Calculated properties

Q: What does PET-OMAD-S (machine-learned potential) give for RuW₂Ta (F4̄3m)?
A: The polycrystalline longitudinal sound velocity is 4.913 km s⁻¹, the polycrystalline transverse sound velocity is 2.498 km s⁻¹ and the Debye temperature derived from elastic moduli is 333.7 K.

Q: What does SevenNet-l3i5 (machine-learned potential) give for Sc₃MgO (Pm3̄m)?
A: The polycrystalline longitudinal sound velocity is 6.836 km s⁻¹, the polycrystalline transverse sound velocity is 3.400 km s⁻¹ and the Debye temperature derived from elastic moduli is 433.1 K.

Q: What does PBEsol give for Y₄Te₃SeF₄ (Cm)?
A: The polycrystalline longitudinal sound velocity is 4.201 km s⁻¹, the polycrystalline transverse sound velocity is 2.111 km s⁻¹ and the Debye temperature derived from elastic moduli is 248.2 K.

Q: What does PBEsol give for Zn₂HgMgTeSe₃ (Cm)?
A: The polycrystalline longitudinal sound velocity is 3.696 km s⁻¹, the polycrystalline transverse sound velocity is 1.833 km s⁻¹ and the Debye temperature derived from elastic moduli is 206.3 K.

Q: What does LDA give for Cd₂CaC₃N₆ (C2/m)?
A: The polycrystalline longitudinal sound velocity is 5.563 km s⁻¹, the polycrystalline transverse sound velocity is 2.227 km s⁻¹ and the Debye temperature derived from elastic moduli is 321.0 K.

Q: What does PBEsol give for Sr₂Ba₂AsSe₂I (P2/m)?
A: The polycrystalline longitudinal sound velocity is 3.639 km s⁻¹, the polycrystalline transverse sound velocity is 2.073 km s⁻¹ and the Debye temperature derived from elastic moduli is 210.4 K.

Q: What does HSE06 give for Sr4Ag (Pm-3m)?
A: The polycrystalline longitudinal sound velocity is 3.007 km s⁻¹, the polycrystalline transverse sound velocity is 1.714 km s⁻¹ and the Debye temperature derived from elastic moduli is 153.0 K.

Task: estimate the PBEsol result for Ni₂CoFe₃Ge₂ (Fmmm).
Answer: polycrystalline longitudinal sound velocity 5.876 km s⁻¹, polycrystalline transverse sound velocity 2.932 km s⁻¹ and Debye temperature derived from elastic moduli 437.1 K

Task: estimate the EAM (force field) result for ZrFe4Au (F-43m).
Answer: polycrystalline longitudinal sound velocity 5.514 km s⁻¹, polycrystalline transverse sound velocity 2.823 km s⁻¹ and Debye temperature derived from elastic moduli 396.0 K

Q: What does PBEsol give for AgCu₂Au (Pmmm)?
A: The polycrystalline longitudinal sound velocity is 4.043 km s⁻¹, the polycrystalline transverse sound velocity is 1.781 km s⁻¹ and the Debye temperature derived from elastic moduli is 247.7 K.

Task: estimate the PBEsol result for Zr₆Mo₂TiN₃ (C2/m).
Answer: polycrystalline longitudinal sound velocity 5.900 km s⁻¹, polycrystalline transverse sound velocity 2.993 km s⁻¹ and Debye temperature derived from elastic moduli 393.8 K

Q: What does r²SCAN give for Ga3AlBP5 (Imm2)?
A: The polycrystalline longitudinal sound velocity is 7.112 km s⁻¹, the polycrystalline transverse sound velocity is 4.183 km s⁻¹ and the Debye temperature derived from elastic moduli is 522.3 K.